## clean In0.5Ga0.5As(110), surface As atom (bonded to H, 2 Ga and In; 0.6 Å below the adsorbate-free surface's top heavy atom) beside reacted HBr (split into Br (on In) and H (on As)), coverage = 0.69/nm2
r2SCAN ΔSCF on r2SCAN+rVV10 geometries results
remark: its lab check passed, but had no case like this; the alloy is an ordered stand-in; other products may be lower
ΔEB(As 3d5/2) relative to the substrate line: 0.74 eV
initial-state contribution to the As 3d5/2 core-level shift relative to the substrate peak: 0.42 eV
As 3d5/2 final-state shift vs. the substrate line: 0.32 eV